Calculated properties

compound & method & remark & result \\
\hline
cubic ScAl3(111)/hexagonal BN(0001) stack & r2SCAN+rVV10 & - & shortest distance across 3.67 Å; interface dipole 0.49 eV \\
tetragonal Mo2B(211)/monoclinic Nb6C5(11-1) stack & r2SCAN+rVV10 & - & work of separation 4.35 J/m²; shortest distance across 1.58 Å; contact potential 0.36 eV \\
fcc Ag(100)/hexagonal LaZn5(10-10) stack & r2SCAN+rVV10 & - & work of separation 2.08 J/m²; shortest distance across 2.45 Å; contact potential 0.18 eV \\
rhombohedral LaAlO3(11-20) (distorted by relaxation)/cubic TiN(100) stack & r2SCAN+rVV10 & carriers leaked into the film; an idealized interface; this method failed its lab check & inverse interface capacitance with frozen ions 0.1 m²/F; added equivalent oxide thickness with frozen ions 0.0 Å \\
tetragonal CdSnAs2(100)/cubic InP(100) heterostructure, lattice match 2 & r2SCAN+rVV10 with HSE06 band edges & not checked against measurements & valence offset (film less substrate) 0.53 eV; conduction offset (film less substrate) -0.66 eV \\
zinc-blende AlSb(110)/tetragonal NiF2(110) stack & r2SCAN+rVV10 & - & work of separation 0.60 J/m²; shortest distance across 1.83 Å; interface dipole -0.51 eV \\
MgS0.125Se0.8125Te0.0625/InP heterostructure grown on InP(110) & HSE06+SOC & - & hole barrier from the first layer into the second -1.066 eV; theoretical first layer's gap 3.199 eV; theoretical second layer's gap 1.384 eV \\
W(110)/Mo-terminated MoC(0001) & r2SCAN+rVV10 & - & work of separation 6.19 J/m²; work of adhesion (at most twice the metal's surface energy) 6.19 J/m²; contact angle 54 degrees; spacing 2.33 Å \\
orthorhombic BaTiO3(010)/cubic SrS(100) heterostructure & r2SCAN+rVV10 with HSE06 band edges & - & valence offset (film less substrate) -1.47 eV; conduction offset (film less substrate) -1.37 eV \\
P2/c ScNbO4(110) on Fm-3m PbSe(110) & r2SCAN+rVV10 & - & work of separation 0.52 J/m²; shortest distance across 2.38 Å; interface dipole -0.25 eV \\
Al3Ti/a-HfO2 & r2SCAN with HSE06 band edges & a learned potential made the glass; doubtful & hole barrier 4.365 eV \\
Y3Si5/Si(111), with interfacial Be & r2SCAN with HSE06 band edges & this method failed its lab check & electron barrier 0.12 eV; hole barrier 1.00 eV \\
Ni3Sb/6H-SiC(000-1) & r2SCAN with HSE06 band edges & this method failed its lab check & electron barrier 0.90 eV; hole barrier 2.01 eV \\
a-Si0.8Zr0.2O2–single-layer WS2 interface & dielectric-dependent PBE0 & a learned potential made the glass; this method failed its lab check & theoretical insulator gap 8.981 eV \\
monoclinic Ba3P14(011)/tetragonal Ag2BaGeS4(100) heterostructure & r2SCAN+rVV10 with HSE06 band edges & - & valence offset (film less substrate) -0.05 eV; conduction offset (film less substrate) 0.75 eV \\
Sn(100)/Li2SiO3(100) & r2SCAN+rVV10 with HSE06 band edges & - & electron barrier 3.77 eV \\
crystalline Mo3WC4 on amorphous Al2O3 with 2 O/nm² between them & r2SCAN & a learned potential made the glass & work function of the parted electrode 5.140 eV; unrelaxed work of separation 1.706 J/m² \\
Al(001)/LaScO3(100) & r2SCAN+rVV10 & this method failed its lab check & work of separation 1.41 J/m²; work of adhesion (at most twice the metal's surface energy) 1.41 J/m²; contact angle 80 degrees \\
cubic Sc2O3(110)/cubic In2O3(110) heterostructure & r2SCAN+rVV10 with HSE06 band edges & - & valence offset (film less substrate) -0.22 eV; conduction offset (film less substrate) 2.87 eV \\
Nb3Ni/a-ZrO2 & r2SCAN & a learned potential made the glass & work function of the parted electrode 3.899 eV; unrelaxed work of separation 3.395 J/m² \\
ZrTe5 (2L) & r2SCAN+rVV10 & this method failed a lab check: work of separation & work of separation 0.256 J/m² \\
CrP2/Ge(100) & r2SCAN & - & interface energy 1.16 J/m² \\
GaAs1−xPx (x = 0.75)/AlAs1−xPx (x = 0.875) heterostructure grown on AlAs0.125P0.875(001) & HSE06+SOC & - & electron barrier from the first layer into the second -0.593 eV; hole barrier from the first layer into the second 0.674 eV; theoretical first layer's gap 2.089 eV; theoretical second layer's gap 2.169 eV \\
zircon-type TbVO4(110)/4H SiC(10-10) heterostructure & r2SCAN+rVV10 with HSE06 band edges & 4f levels left out & valence offset (film less substrate) -2.87 eV; conduction offset (film less substrate) -1.55 eV \\
P4/nmm TaMoN(001) on P4/mmm NbRu(101) & r2SCAN+rVV10 & - & work of separation 3.65 J/m²; shortest distance across 2.17 Å; contact potential -1.79 eV \\
tetragonal Ti5Si4(001)/tetragonal Rb2HgO2(001) Schottky contact & r2SCAN+rVV10 with HSE06 band edges & this method failed a lab check: a barrier's change between two metals on one substrate & electron barrier 0.52 eV; hole barrier 2.87 eV \\
a-Sr0.8Ta0.2O1.11N0.12–Si interface & dielectric-dependent PBE0 & a learned potential made the glass; this method failed its lab check & theoretical insulator gap 4.563 eV \\
trigonal ZrS2(0001)/trigonal SrGeTeO6(0001) heterostructure & r2SCAN+rVV10 with HSE06 band edges & - & valence offset (film less substrate) -0.56 eV; conduction offset (film less substrate) -4.14 eV \\
HfGe/SiGe(110) & r2SCAN with HSE06 band edges & - & electron barrier 0.75 eV; hole barrier 0.28 eV \\
rhombohedral In6WO12(0001)/hexagonal GaS(0001) heterostructure & r2SCAN+rVV10 with HSE06 band edges & - & valence offset (film less substrate) -1.46 eV; conduction offset (film less substrate) -0.02 eV \\
orthorhombic PtSi(101)/hexagonal Mg3BN3(10-10) stack & r2SCAN+rVV10 & - & shortest distance across 1.87 Å; interface dipole 1.91 eV \\
V3Ge/AlGaN2(0001) & r2SCAN with HSE06 band edges & this method failed its lab check & electron barrier 1.31 eV; hole barrier 2.87 eV \\